Computed values

According to CCSD(T)//ωB97X-D3(BJ), the gas-phase protolysis Ta(CH3)3Cl2 + PH3 → Ta(CH3)3(PH2)Cl + HCl (remark: the same calculation in ωB97M-V missed its lab check on activation energies; the saddle lies below the separated products; its basis overbinds saddles with such heavy atoms, so the barrier is probably too low) has a ΔH‡(298 K) relative to separated reactants on the singlet surface of 139.4 kJ/mol.
At the DFT-HSE06 level, the Fe_W+O_Se complex, two substituents on neighbouring sites, in isolated free-standing monolayer 2H-WSe<sub>2</sub> (remark: a charge is only barely stable; such values missed their lab check) shows a trap level E<sub>t</sub> − E<sub>v</sub> (0/+1) of 0.02 eV, a trap depth E<sub>c</sub> − E<sub>t</sub> (0/+1) of 2.06 eV and a Fermi-level position of the +1/0 charge-state transition, with the vacuum level as zero of -5.46 eV.
According to r2SCAN ΔSCF on HSE06 geometries, an O atom (bonded to 3 Al at 1.82 to 1.87 Å; 2.0 Å from the defect's centre; 1.3 Å into the amorphous Al2O3 from the interface) at an O vacancy (charge +2; 0.6 Å into the amorphous In3GaZn2O8 from the interface) in a stack of amorphous Al2O3 on amorphous In3GaZn2O8 (remark: atoms' shifts narrowly missed their lab check; one small model of the interface; includes a wider rearrangement of the stack; atoms move off their sites) has an O 1s binding energy shift with respect to the same atom without the defect of 2.41 eV.
At the ωB97X-D3(BJ) level, the vapor-phase ligand metathesis of NbH<sub>2</sub>F<sub>3</sub> with BH<sub>3</sub> giving NbH<sub>3</sub>F<sub>2</sub> and BH<sub>2</sub>F shows a Nb–F interatomic distance for the bond that reacts in the first reactant of 1.86 angstrom, a BO_Mayer(Nb–F) of the reacting bond in reactant 1 of 0.97, a q<sub>Hirshfeld</sub>(Nb) in the first reactant of 0.95 e, an internuclear distance of the reacting B–H bond in the second reactant of 1.20 angstrom, a second-reactant Mayer bond order for the B–H bond that undergoes reaction of 0.98 and a Hirshfeld partial charge on the B atom of the second reactant of 0.18 e.
According to harmonic transition-state theory on r2SCAN+rVV10//rev-vdW-DF2, the reaction Ru(C6H6)(chd)* → Ru(chd)* + C6H6* on Al-terminated RuAl(100) precovered with 6.2 CH3 per nm² (1.61 nm² cell, chd: 1,3-cyclohexadiene) (remark: the same calculation in rev-vdW-DF2 missed its lab check on clean surfaces' barriers; may be too fast, as any rise to the separated fragments isn't counted) has a base-10 logarithm of the forward reaction rate constant in s⁻¹ at 200 °C of -5.2, a base-10 logarithm of the forward reaction rate constant in s⁻¹ at 300 °C of -2.2, a base-10 logarithm of the forward reaction rate constant in s⁻¹ at 400 °C of -0.1 and a log10 of the reactive sticking coefficient at 300 °C, neglecting site blocking by the layer of -12.6.
According to r2SCAN-D4 on a saddle from the learned potential OrbMol-v2, the gas-phase ligand exchange Rh(acac)(cod) + AlH(CH3)2 → RhH(cod) + Al(acac)(CH3)2 (acac: acetylacetonate, cod: 1,5-cyclooctadiene) (remark: not checked against measurements; DFT didn't confirm this saddle) has an E<sub>el</sub>(TS) − E<sub>el</sub>(separated reactants) for singlet step 2 of 2 of -123.3 kJ/mol.
According to r2SCAN+rVV10, the band of the Si-B stretch of BH2 bonded to two Si (mixed with the wag of BH2 bonded to two Si; the higher in wavenumber of 2 such; one mode per cell) at the reacting site after the step BH3(g) + H* → BH2* + H2(g) (at a surface Si atom) on Si(001)-(2×1):H surface (simulation cell of 2.4 nm²) (remark: other bonds also changed, which the equation doesn't show; the product may have lower forms) has a harmonic vibrational wavenumber ν̃ of 674 1/cm and a harmonic vibrational frequency upon H-to-D isotopic substitution of 555 1/cm.
At the r2SCAN on HSE06 geometries level, Sc replacing Mg (Sc<sub>Mg</sub>) in MgO in #225 (charge 0, spin 1/2, about D4h symmetry) (remark: a mean over unlike nuclei or directions; another electronic state than HSE06's; not a gapped ground state in this method) shows a sum of Mg atomic spin populations of 0.16 electrons, a sum of O atomic spin populations of 0.24 electrons and a sum of Sc atomic spin populations of 0.60 electrons.
According to PBEsol (partly with r2SCAN force constants) + T-matrix, the H interstitial (H<sub>i</sub>) in α-Al<sub>2</sub>O<sub>3</sub> in #167 (charge state -1) (remark: not checked against measurements; the defect's scattering is probably a little low; a charged defect's resonance can depend on the cell's size) has a frequency of the lowest phonon-scattering resonance, sharp or broad, determined from scattering phase shifts of 7.0 THz.
According to r2SCAN on HSE06 geometries, Pd replacing Zr (Pd<sub>Zr</sub>) in monoclinic ZrO<sub>2</sub> (charge +1, spin 1/2, about C1 symmetry, nucleus: Pd with 6 O at 1.94 to 2.11 Å, part of the defect, 2.0 Å from the atom with the most spin) (remark: transition-metal guests' couplings missed their lab check; a lower, rearranged state exists; the orbital term is left out, and may be large) has a Pd-105 anisotropic hf coupling b (A<sub>parallel</sub> = a<sub>iso</sub> + 2b) of 6.44 MHz.
According to PBEsol on HSE06 geometries, the Ge-Si pair (Ge<sub>La</sub>–Si<sub>La</sub>) in A-type La<sub>2</sub>O<sub>3</sub> (charge +1, spin 1/2, about C1 symmetry, nucleus: Ge with 3 O at 1.80 to 1.87 Å, part of the defect and with the most spin) (remark: this charge is never the stable one; the isotropic part lacks core polarization) has an isotropic ⁷³Ge hyperfine constant of -567 MHz and an anisotropic ⁷³Ge hyperfine coupling constant b (A∥ = a + 2b) of -16.0 MHz.
According to r2SCAN+rVV10//rev-vdW-DF2, CH<sub>2</sub>NH(ads) → CH<sub>2</sub>N(ads) + H(ads) on Al-terminated Ni<sub>2</sub>Al<sub>3</sub>(10-11) (remark: not checked against measurements) has an energy of reaction with all species adsorbed separately of -0.13 eV.
According to r2SCAN ΔSCF on r2SCAN+rVV10 geometries, an N atom (in C6H18N3Si; bonded to 2 C and Si; one of 3 alike) of the adsorbed product of the step N-H* + SiH(NMe2)3 → N-Si(NMe2)3* + H2 on β-Si<sub>3</sub>N<sub>4</sub> (0001) facet functionalized with NH<sub>2</sub> at 6.0/nm² and NH at 6.0/nm² (adsorbed at a surface density of 0.67 × 10¹⁴ per cm²) (remark: not checked against measurements; the product may have lower forms) has an E<sub>B</sub>(N 1s) − E<sub>B</sub>(N 1s, N bonded to 2 C and Si in gas-phase SiH(NMe2)3) of -1.20 eV, an initial-state term of the nitrogen 1s core-level shift (CLS), taking nitrogen bonded to 2 C and Si in an isolated SiH[N(CH₃)₂]₃ molecule as zero of -0.32 eV and a final-state (screening) part of the N 1s shift relative to N bonded to 2 C and Si in gaseous SiH(NMe2)3 of -0.88 eV.
At the r2SCAN+rVV10 level, the reaction O-AlMe(OiPr)* + H2O → O-AlMe(OH)* + iPrOH (co-reactant's ligand exchange; following O-H* + AlMe2(OiPr) → O-AlMe(OiPr)* + CH4; the grafted Al is bonded to one O and one OH of the surface) on α-cristobalite SiO<sub>2</sub>(101) slab with 4.9 single Si–OH groups per square nanometer of surface (simulation cell of area 1.63 nm²) shows a vacuum-aligned highest occupied eigenvalue of the initial slab of -6.75 eV, a pre-reaction slab LUMO (vs. vacuum) of -1.47 eV and an out-of-plane dipole moment change per cell from the starting surface to the transition state (outward positive) of 0.37 e Å.
At the DFT-HSE06 level, interstitial H (charge 0; as H on metal; nearest metals Zn at 1.7 Å, Zn at 2.4 Å, In at 2.8 Å, In at 3.1 Å and Zn at 3.2 Å) in amorphous ternary oxide containing indium and zinc in a mole ratio of 2 to 1 (remark: not checked against measurements; a learned potential made the glass; the structure isn't a minimum in HSE06) shows a ½[ε(q+1/q) − ε(q/q−1)], positive if this form is never stable, counting only the hydride at -1 of 2.02 eV.
According to binary-encounter-Bethe (BEB) theory on G0W0 levels//ωB97X-D3(BJ), gaseous MgH(NMe2) (name: (dimethylamido)hydridomagnesium) (remark: not checked against measurements) has a Maxwellian electron-impact ionization rate coefficient at T<sub>e</sub> = 2 eV of 6.8e-16 m³/s, a Maxwellian electron-impact ionization rate coefficient at T<sub>e</sub> = 3 eV of 4.2e-15 m³/s, a Maxwellian electron-impact ionization rate coefficient at T<sub>e</sub> = 5 eV of 2.2e-14 m³/s and a Maxwellian electron-impact ionization rate coefficient at T<sub>e</sub> = 10 eV of 9.9e-14 m³/s.
At the TASK level, Si on Al's site near the interface of Al2O3 on Si(001) (2.5 Å into amorphous Al<sub>2</sub>O<sub>3</sub> from interface 2, the lower (001) face of Si against Al<sub>2</sub>O<sub>3</sub>, site bonded to 4 O) (remark: one site in one model; shallow levels aren't counted; includes a wider rearrangement of the stack) shows a stable charge state throughout the Si band gap of 1 e.
At the r2SCAN on HSE06 geometries level, S on N's site next to a vacancy of Al in wurtzite AlN in P63mc (charge +1, spin 3/2, about Cs symmetry, nucleus: Al with 4 N at 1.88 to 1.89 Å, 1.88 Å from the atom with the most spin, mean of 2 alike, the lower in isotropic coupling's size of 2 such) (remark: the ground state is unsure; the isotropic part lacks core polarization) shows an a<sub>iso</sub>(²⁷Al) of -9.59 MHz and a ²⁷Al dipolar hyperfine coupling b (A<sub>∥</sub> = a<sub>iso</sub> + 2b) of 0.23 MHz.
At the RPBE//rev-vdW-DF2 level, adsorbed Rh(acac)3 → adsorbed Rh(CH<sub>3</sub>C(O)CHC(CH<sub>2</sub>)O)(acac)2 + adsorbed H on Rh(211) pre-covered by H at 10.1 nm⁻² (1.78 nm² cell, acac: acetylacetonate) (remark: the reactant is unbound in this method, so this means little) shows an E<sub>a</sub> from the adsorbed reactant of 0.82 eV.
At the r2SCAN+rVV10 level, the reaction AsH3(g) + Cl* → AsH2* + HCl(g) (exchange with a surface group; the molecule's H atom bonds to the surface group's Cl atom, and the rest of the molecule stays on the surface) at a surface Ga atom at the trench's edge on otherwise clean GaAs(001) with the β2(2×4) reconstruction (H* on an As next to the site, 2.55 nm² cell) shows a transition-state interatomic distance of the H–Cl bond made in the reaction of 1.30 angstrom, a transition-state interatomic distance of the As–H bond broken in the reaction of 2.56 angstrom, a transition-state interatomic distance of the Ga–Cl bond broken in the reaction of 3.49 angstrom and a lower bound on the imaginary vibrational wavenumber of the transition state of 64 1/cm.
At the r2SCAN+rVV10 with HSE06 band edges level, Cd replacing Ga (Cd<sub>Ga</sub>) in zincblende GaSb (atoms exchanged with reservoirs of the pure elements) (remark: an unsure finite-size correction; not checked against measurements) shows a defect formation enthalpy with the Fermi energy at midgap of 0.53 eV and a thermodynamically stable charge state at E<sub>F</sub> = E<sub>VBM</sub> + E<sub>g</sub>/2 of -1 e.
According to DD-r2SCAN, Y on Ti's site in anatase TiO2 in I41/amd (net spin 2 μB at charge +1 and 1 μB at charge 0) (remark: the same atoms are lower as another defect; the host also self-traps holes; from an extrapolated curve; such barriers missed their lab check, and real ones can be far lower) has a classical thermal barrier for hole capture from the 1D configuration-coordinate model, starting charge state 0 of 0.02 eV and a Marcus barrier for hole capture in charge state 0 of 0.02 eV.
At the ωB97M-V/SMD//B3LYP-D4 with 12 explicit outer waters level, aqueous-phase [Y(C<sub>2</sub>H<sub>5</sub>O<sub>7</sub>P<sub>2</sub>)(H<sub>2</sub>O)<sub>6</sub>] (square antiprismatic, singlet, ligand bound by 2 phosphoryl O, protonated at alcohol O and phosphoryl O; ligand, in any protonation state: 1-hydroxyethane-1,1-diphosphonate) shows a Σq_IAO(outer H2O) of 0.08 e.
At the ωB97X-D3(BJ) level, gaseous SiH3NHC(CH3)3 shows a μ of 1.41 D.
According to DFT-r2SCAN, an extra O atom in amorphous Ru80P20 (in one cell, at the most stable site, with nearby atoms Ru 1.97, Ru 2.01, Ru 2.01, Ru 2.04 Å away, without zero-point energy) (remark: not checked against measurements; a learned potential made the glass) has an E<sub>sol</sub> (most stable site, per atom, vs. triplet O<sub>2</sub> gas) of -0.56 eV.
According to LAK on r2SCAN geometries, an O atom (bonded to 1 Ga and 3 Zn; 2.57 Å from the defect) at an O vacancy (charge 0; the missing O was bonded to 1 In, 1 Ga and 2 Zn; nearest metals Zn at 1.6 Å, Zn at 1.7 Å, In at 2.2 Å, Ga at 2.4 Å and Zn at 2.8 Å) in amorphous In-Ga-Zn-O (In:Ga:Zn = 1:3:6) (remark: such values missed their lab check; a learned potential made the glass; the sign means little, as η is near 1) has a ¹⁷O quadrupolar coupling constant C_Q of -2.32 MHz.
According to PBEsol + non-self-consistent spin-orbit coupling on rescaled r2SCAN geometries, a free-standing (0001) slab, 1.08 nm thick, of Os in #194 (5 atomic planes, ordered array of 7.7 F adatoms per nm² on the upper surface, at 300 K, current flow in the [11-20] direction) (remark: not checked against measurements) has a width-normalised ballistic conductance for a chemical potential shift of -0.2 eV of 13.4 G₀/nm, a width-normalised ballistic conductance for a chemical potential shift of -0.1 eV of 13.8 G₀/nm, a width-normalised ballistic conductance for a chemical potential shift of +0.1 eV of 15.5 G₀/nm and a width-normalised ballistic conductance for a chemical potential shift of +0.2 eV of 16.5 G₀/nm.
At the ωB97X-D3(BJ) level, the gas-phase abstraction Ru(C2H5)Cp(CO)2 + O → Ru(C2H4)Cp(CO)2 + OH shows a Δ‡S at 298 K and 1 bar (triplet path, vs. separated reactants) of -123.3 J/(mol K) and a zero-point component of ΔH‡ for the S = 1 pathway vs. separated reactants of -14.7 kJ/mol.
At the DD-r2SCAN + one-dimensional multiphonon theory with HSE06 coupling level, Si replacing Y (Si<sub>Y</sub>) in cubic Y<sub>2</sub>O<sub>3</sub> in #206 (Y site surrounded by 6 O atoms averaging 2.28 Å away, m<sub>tot</sub>(q = -1) = 0 μB, m<sub>tot</sub>(q = -2) = 1 μB, q = -2 not in its ground-state configuration) (remark: it has rearranged away from the named sites; such values missed their lab check badly, and real capture can be far faster) shows a σ<sub>n</sub> (direct multiphonon, 300 K, q = -1) of 3.4e-17 cm².
At the DFT-r2SCAN level, InAs in #216 (relaxed [100] tensile loading at a fixed hydrostatic pressure of 4 GPa, with the pressurized crystal as the stress and strain reference) (remark: past the first instability in r2SCAN) shows an effective elastic modulus of the slowest sound wave at tensile strain ε = 22.5% of -0.1 GPa, an effective elastic modulus of the slowest sound wave at tensile strain ε = 25% of -1.1 GPa and an effective elastic modulus of the slowest sound wave at tensile strain ε = 27.5% of -1.8 GPa.
At the PBEsol on r2SCAN geometries level, vanadium diffusion via vacancies in Hf in #194 (substitutional on the Hf site, paired with V_Hf) (remark: the same calculation in r2SCAN missed its lab check on differences between solutes) shows an activation energy for diffusion including vacancy formation, thermal equilibrium vacancies of 3.07 eV and an extrinsic diffusion activation energy (fixed vacancy concentration) of 0.71 eV.
At the DD-PBE0 on HSE06 geometries level, the Sc-vacancy pair (Sc<sub>Ga</sub>–V<sub>Ga</sub>) in wurtzite GaN (charge 0, spin 3/2, about Cs symmetry, nucleus: N with 3 Ga at 1.92 to 1.94 Å, with the most spin, mean of 2 alike) shows an isotropic hyperfine parameter A<sub>iso</sub> of ¹⁴N of 11.2 MHz, a dipolar hyperfine coupling T of ¹⁴N (A∥ = A<sub>iso</sub> + 2T) of 12.1 MHz, a ¹⁴N quadrupole coupling constant e²qQ/h of 3.78 MHz and an atomic spin population (Voronoi partitioning) of 0.789 electrons.